Computed values

Within rev-vdW-DF2//r2SCAN+rVV10, the reaction Hf(CO)* + CO(g) → Hf(CO)2* at a top Hf atom (originally bonded to 6 F) on HfOF$_2$ (amorphous) (1.39 nm² surface cell) (remark: not checked against measurements; a state may be metastable; one site of one small amorphous model) is found to have a ΔE of ligand uptake of -0.36 eV.

The reaction Y* + F* + Si(CH3)3(OCH3)(g) → Y(OCH3)* + SiF(CH3)3(g) at a top Y atom (originally bonded to 3 O and 3 F) on fluorinated bixbyite Y2O3(111), with 3.1 F per nm² (1.94 nm² cell) was studied in ωB97M-V//r2SCAN+rVV10 (remark: not checked against measurements), where its ΔE of ligand uptake equals 0.00 eV.

Within RPBE//r2SCAN+rVV10, the reaction Ga(Me2amd)* + F* + H(Me2amd)(g) → Ga(Me2amd)2* + HF(g) (Me2amd = N,N'-dimethylacetamidinate) at a top Ga atom (originally bonded to 6 F) on GaF$_3$(01-12) (6-fold coordinated site) (2.01 nm² surface cell) (remark: not checked against measurements; a state may be metastable) is found to have a ΔE of ligand uptake of 1.83 eV.

Within RPBE//r2SCAN+rVV10, the reaction HfCl2* + F* + HCl(g) → HfCl3* + HF(g) at a top Hf atom (originally bonded to 6 F) on HfF4(-111) (1.78 nm² cell) (remark: not checked against measurements; a state may be metastable) is found to have a ΔE of ligand uptake of 0.65 eV.

Within RPBE//r2SCAN+rVV10, the reaction Sc* + PMe3(g) → Sc(PMe3)* at a top Sc atom (originally bonded to 6 F) on ScF$_3$(100) (6-fold coordinated site) (1.62 nm² surface cell) (remark: not checked against measurements; a state may be metastable) is found to have a ΔE of ligand uptake of -0.46 eV.

The reaction Zr(CH3COO)2* + F* + CH3COOH(g) → Zr(CH3COO)3* + HF(g) at a top Zr atom (originally bonded to 6 F; already out on the surface, 6.4 Å from its lattice site) on fluorinated (-111) facet of m-ZrO$_2$ carrying 18.0 F per square nanometre (on a reconstructed surface, cell area 1.33 nm²) was studied in RPBE//r2SCAN+rVV10 (remark: not checked against measurements; includes a rearrangement of the surface; the surface has many rebuilt forms, and lower ones may exist; the surface is metastable, as it has a lower form), where its ΔE of ligand uptake equals -0.20 eV.

The reaction Sn(NH2)3* + F* + NH3(g) → Sn(NH2)4* + HF(g) at a top Sn atom (originally bonded to 6 F) on (001) surface of SnF$_4$ (1.65 nm² surface cell) was studied in ωB97M-V//r2SCAN+rVV10 (remark: not checked against measurements; a state may be metastable), where its ΔE of ligand uptake equals 0.08 eV.

Within RPBE//r2SCAN+rVV10, the reaction Sn(NH2)* + F* + NH3(g) → Sn(NH2)2* + HF(g) at a top Sn atom (originally bonded to 5 O and 1 F) on fluorinated (110) surface of rutile SnO$_2$ bearing 9.3 F atoms per nm² (1.29 nm² surface cell) (remark: not checked against measurements; a state may be metastable; sensitive to the slab's thickness) is found to have a ΔE of ligand uptake of 2.55 eV.